Calculated properties

Cu2Ag [No. 139], neutral V_{Ag} defect, 27-atom supercell by HSE06 → density of electronic states g(E) within roughly 0.4 eV on either side of the Fermi level 0.229 states/eV per atom
InScS3 [No. 11], 2D sheet, 1 layer thick by r2SCAN+rVV10 → harmonic mean of the directional hole effective masses 0.457 m₀
ordered Mo0.5W0.5Te2 [No. 31] by LDA (remark: doubtful: it includes the strain energy of another functional's geometry) → formation energy referenced to the P21/m phases of MoTe2 and WTe2 0.710 meV/atom
ZrY2C3 [No. 12] by OFR2 → calculated E_gap 0.00 eV
Rh3Lu3LiNa2Sb3 [No. 44] by r2SCAN → formation enthalpy -0.73 eV per atom
Nb4Ta2CN5 [No. 12], neutral V_{Nb} defect (next to 6 N), supercell size: 36 atoms, reference: pure elements by OFR2 (remark: doubtful: it includes the strain energy of another functional's geometry) → E_form 2.26 eV
SiCl2 [Pnma], Bi substituting for Si, 1 in 8 by r2SCAN+rVV10 (remark: doubtful) → calculated widest band gap in the vicinity of the Fermi level 1.672 eV
SrGe2As2, sheet by LDA → ionisation energy 4.53 eV
PbCs2BrI3 [No. 71] by r2SCAN → volume per atom 51.7 Å³ per atom
Zn3AuMg4(10-10) surface [No. 166], 4.0 Å thick film by HSE06 (remark: doubtful: it includes the strain energy of another functional's geometry) → surface energy 0.90 J m⁻²
Ti4CuBi2 [I4/mcm] by PET-MAD-S 1.6 (machine-learned potential) → lowest q = 0 optical phonon frequency ν_opt (minus sign if imaginary) 61.52 1/cm
NiCo2Ir(11-20) surface [No. 187], 7.8 Å thick film by HSE06 → magnetization M 1.42 μ_B/atom
NbI3Br [No. 12] by r2SCAN+rVV10 (remark: doubtful) → harmonic mean of the directional hole effective masses 0.730 m₀
Si7C5Ge2 [Imm2], P substituting for Ge, 1 in 4 by HSE06 → density of electronic states g(E) within roughly 0.4 eV on either side of the Fermi level 0.070 states/eV per atom
2H-barium nickel trioxide, Re_{Ni} defect, 1 out of 6 by mTASK → calculated widest band gap in the vicinity of the Fermi level 1.125 eV, calculated E_LUMO − E_HOMO 0.000 eV
Ni17CuAl27 [No. 160] by HISS → density of electronic states g(E) within roughly 0.4 eV on either side of the Fermi level 0.195 states/eV per atom
HfGa2CdO6(11-20) surface [No. 164], 3.4 Å thick film by HSE06 → electron affinity χ 3.56 eV
bismuth tetroxide (BiO2) [No. 2], Cr_{Bi} defect (6-fold site), 1 out of 12 by CAM-B3LYP → calculated widest band gap in the vicinity of the Fermi level 4.750 eV, calculated E_LUMO − E_HOMO 4.750 eV, net spin magnetic moment per cell 1 μB, maximum site-projected spin moment 0.956 μB; vs expt.: undoped BiO2 (monoclinic, C2/c): optical gap 2.0 eV (powder, UV-Vis diffuse reflectance)
ordered Sn0.25Ge0.75Te [No. 6] by rSCAN → calculated widest band gap in the vicinity of the Fermi level 0.421 eV, calculated E_LUMO − E_HOMO 0.421 eV
CsAuSe3 [C2/c], (001) surface, 10.6 Å film by r2SCAN → electron affinity χ 3.36 eV
Au8Pd3 [No. 12], Hg_{Au} defect (site 3 of 4), 1 out of 24 by r2SCAN → a-axis lattice constant 9.062 Å, unit-cell edge length b 4.104 Å, lattice constant c 10.29 Å, average distance from the dopant site to its 12 nearest neighbors 2.888 Å, ΔV_atom/V_atom 0.492 %
Nb2W2S5Te3 [P3m1] by LDA → density of electronic states g(E) within roughly 0.4 eV on either side of the Fermi level 0.491 states/eV per atom
cubic trisilicon tetranitride by LDA → calculated widest band gap in the vicinity of the Fermi level 3.409 eV, calculated E_LUMO − E_HOMO 3.409 eV; vs expt.: band gap 5.05 eV (γ, spinel)
NiRuIr2La2 [No. 12] by vdW-DF-C09 (remark: doubtful: it includes the strain energy of another functional's geometry) → formation energy referenced to the R-3m phases of La2Ru3Ni and La2Ir3Ni 5.031 meV/atom